Calculated properties

compound & space group & system & method & remark & E_b to the dislocation (q = 0, E_b > 0 attractive) [eV] \\
\hline
hexagonal silicon carbide & P6₃mc & substitutional Mo on the Si site at the Si-core 90° Shockley partial in the basal plane, 4H polytype, Burgers vector 1/3⟨1-100⟩, line along ⟨11-20⟩, glide plane (0001), core structure: glide set, with the single-period reconstruction, one defect per 12.3 Å of line & dielectric-dependent r²SCAN hybrid on r²SCAN geometries & the same calculation in r2SCAN missed its lab check in Si & 1.05 \\